compound  space group  case  functional  remark  result
iron niobium sulfide (FeNb$_2$S$_6$)  -  Se-for-S substitution (site 1 of 3) in a sheet, substitution level 1/18  HSE  -  net μ$_{spin}$ per cell 7.998 μ_B; highest spin moment of any atom 3.007 μ_B
cubic MgIrRhAl intermetallic  F$\bar{4}$3m  neutral Al-on-Rh antisite, 32-atom simulation cell  r²SCAN  -  average displacement of first-nearest-neighbor atoms away from the defect site 0.083 angstrom; maximum displacement of a host atom from its unrelaxed position 0.096 angstrom
RuRhAl2  P4/mmm  -  HSE  -  V/N 13.1 Å³/atom
VGe2O6  C2/c  (001) surface, 7.8 Å film  GGA-PBEsol  -  total magnetic moment per atom 0.11 μB per atom
trigonal barium titanium iron oxide (Ba$_3$TiFe$_2$O$_9$)  P$\bar{3}$m1  neutral Fe vacancy, 30-atom simulation cell  PBEsol+SOC  -  net μ$_{spin}$ per cell 9.928 μ_B; highest spin moment of any atom 2.225 μ_B; largest magnitude of the atomic orbital moment μ$_L$ 0.005 μ_B
monoclinic tin telluride (Sn$_5$Te$_6$)  C2/m  -  r2SCAN+D3(BJ)-ATM  -  formation energy from the elements -0.24 eV per atom
CaHfN2  R-3m  -  HSE12s  -  calculated smallest valence-to-conduction band gap at the same k-point 2.467 eV
orthorhombic Ta$_3$NbIr$_5$ intermetallic  Imm2  -  MACE-MPA-0 (machine-learned potential)  -  V/N 15.8 Å³/atom
tetragonal Sc$_5$RuAu$_4$ intermetallic  P4/mmm  -  r²SCAN  -  formation energy from the elements -0.85 eV per atom
La3PdPtGe2  C2/c  -  r2SCAN+D3(BJ)+SOC  -  electronic density of states near the Fermi level (within about 0.4 eV) 0.728 states/eV per atom
Y5SnTe4  I4/m  neutral Y-on-Te antisite, 30-atom cell, from the pure elements  HSE  doubtful: it includes the strain energy of another functional's geometry  defect formation energy 5.62 eV
La5Ga4Al  P4/mmm  (110) surface, 10.5 Å film  HSE  -  work function φ 2.77 eV
tetragonal MgZr$_9$In$_2$ intermetallic  P4/mmm  -  GGA-PBEsol  -  electronic density of states near the Fermi level (within about 0.4 eV) 0.936 states/eV per atom
tetragonal Ga$_2$GeSe(110) surface  I$\bar{4}$2d  t$_{film}$ = 6.1 Å  r²SCAN  -  ionisation energy 5.00 eV
rhombohedral scandium indium nitride (Sc$_4$In$_3$N$_7$)  R3  -  GGA-PBEsol  -  low-frequency dielectric constant 44.4
tetragonal hafnium zirconium gold germanide (HfZrAu$_2$Ge$_4$)  P4mm  Ga-for-Ge substitution (next to 4 Au and 4 Hf), substitution level 1/16  r²SCAN  -  lattice parameter along the a axis 3.915 angstrom; c lattice constant 9.380 angstrom; average of the 8 shortest interatomic distances from the doping site 2.804 angstrom; change in average atomic volume -0.005 %